Task: estimate the PET-OMat-S (machine-learned potential) result for the niobium tungsten sulfide NbW3S8 (R-3m) (remark: doubtful: it includes the strain energy of another functional's geometry).
Answer: formation energy referenced to the R-3m phases of NbS2 and WS2 -3.253 meV/atom